Computed values

We ran r2SCAN+rVV10 on a free-standing (011) slab of nonpolar orthorhombic (Pbcn) ZrO₂ with 5 cation layers (bare slab, Miller indices for a 5.0 × 5.6 × 5.2 Å cell) (remark: not checked against measurements; the Pbcn crystal isn't quite a minimum; it may have no barrier to the lower form; only metastable) and found that its cation layer 1–2 spacing (surface layer = 1, avg. of both sides) is 1.772 Å and its cation layer 2–3 spacing (surface layer = 1, avg. of both sides) is 1.938 Å.
We ran r2SCAN+rVV10 on a free-standing Hf₀.₅Zr₀.₅O₂ slab (parent phase: tetragonal P42/nmc, orientation: (112), cation layers: 10) (orientation given in the axes of a 3.6 × 3.6 × 5.2 Å cell, Hf planes alternating with Zr planes, both faces clean) (remark: not checked against measurements; it may have no barrier to the lower form; only metastable) and found that its cation layer 1–2 spacing (surface layer = 1, avg. of both sides) is 1.492 Å, its cation layer 2–3 spacing (surface layer = 1, avg. of both sides) is 2.050 Å, its cation layer 3–4 spacing (surface layer = 1, avg. of both sides) is 1.757 Å, its cation layer 4–5 spacing (surface layer = 1, avg. of both sides) is 1.837 Å and its cation layer 5–6 spacing (surface layer = 1, avg. of both sides) is 1.812 Å.
We ran r2SCAN+rVV10 on a free-standing (101) film of 8 cation layers cut from polar orthorhombic (Pca21) HfO2 (polar axis c, with 3 H2O taken up on each face and 1 × (H⁺ taken off on the positive face and H⁺ added on the negative face) per 36 Å² cell) (remark: not checked against measurements) and found that its cation-plane spacing d(1–2), numbered inwards from the face at the positive end of the polarisation is 1.696 Å, its cation-plane spacing d(2–3), numbered inwards from the face at the positive end of the polarisation is 1.860 Å, its cation-plane spacing d(3–4), numbered inwards from the face at the positive end of the polarisation is 1.813 Å, its cation-plane spacing d(4–5), numbered inwards from the face at the positive end of the polarisation is 1.806 Å, its cation-plane spacing d(5–6), numbered inwards from the face at the positive end of the polarisation is 1.813 Å and its cation-plane spacing d(6–7), numbered inwards from the face at the positive end of the polarisation is 1.820 Å.